Simulation summary

DFT (r2SCAN) gives the 121Sb Mössbauer spectrum of La6Sb4O12Te3 [Fd-3m] a Sb isomer shift δ (vs. InSb) of -3.35 mm/s, a Mössbauer quadrupole coupling of antimony of 14.18 mm/s, an electric field gradient (EFG) V_zz at antimony nuclei of -32.3 ×10²¹ V/m² and an asymmetry parameter of the electric field gradient at Sb of 0.00.
DFT (r2SCAN) gives Sb-121 Mossbauer data on Ag6SbZn [P-1] a Sb isomer shift δ (vs. InSb) of -1.32 mm/s, a Mössbauer quadrupole coupling of antimony of -3.77 mm/s, an electric field gradient (EFG) V_zz at antimony nuclei of 8.60 ×10²¹ V/m² and an asymmetry parameter of the electric field gradient at Sb of 0.28.
DFT (r2SCAN) predicts that Sb-121 Mossbauer data on CaLiSb [Pnma] has a Sb isomer shift δ (vs. InSb) of 1.80 mm/s, a Mössbauer quadrupole coupling of antimony of -2.09 mm/s, an electric field gradient (EFG) V_zz at antimony nuclei of 4.77 ×10²¹ V/m² and an asymmetry parameter of the electric field gradient at Sb of 0.20.
DFT (r2SCAN) gives Sb-121 Mossbauer data on HfSbSc [I4/mmm] a Sb isomer shift δ (vs. InSb) of 2.21 mm/s, a Mössbauer quadrupole coupling of antimony of 0.08 mm/s, an electric field gradient (EFG) V_zz at antimony nuclei of -0.178 ×10²¹ V/m² and an asymmetry parameter of the electric field gradient at Sb of 0.00.
r2SCAN+rVV10 predicts that Sb-121 Mossbauer data on GaSbSe5Sr2 [Cmc21] has a Sb isomer shift δ (vs. InSb) of -7.61 mm/s, a Mössbauer quadrupole coupling of antimony of 4.40 mm/s, an electric field gradient (EFG) V_zz at antimony nuclei of -10.0 ×10²¹ V/m² and an asymmetry parameter of the electric field gradient at Sb of 0.07.
r2SCAN+rVV10 predicts that Sb-121 Mossbauer data on AgBa2Sb [Fm-3m] has a Sb isomer shift δ (vs. InSb) of 0.80 mm/s and a Mössbauer quadrupole coupling of antimony of 0.00 mm/s.
DFT (r2SCAN) predicts that Sb-121 Mossbauer data on InMoO6Sb [P42nm] has a Sb isomer shift δ (vs. InSb) of 7.23 mm/s, a Mössbauer quadrupole coupling of antimony of -2.47 mm/s, an electric field gradient (EFG) V_zz at antimony nuclei of 5.62 ×10²¹ V/m² and an asymmetry parameter of the electric field gradient at Sb of 0.13.
DFT (r2SCAN) predicts that Sb-121 Mossbauer data on Pd5Sb [C2/m] has a Sb isomer shift δ (vs. InSb) of 1.49 mm/s, a Mössbauer quadrupole coupling of antimony of 1.77 mm/s, an electric field gradient (EFG) V_zz at antimony nuclei of -4.04 ×10²¹ V/m² and an asymmetry parameter of the electric field gradient at Sb of 0.26.